Simulation summary

Calculations on diffusion of germanium in bulk rhodium with r2SCAN (remark: this method missed its lab check) yield an energy of substitutional Ge above the most favourable Ge configuration there of 0.00 eV and an energy of the Ge–vacancy pair on the Rh lattice sites above the Ge ground-state configuration there of 1.60 eV.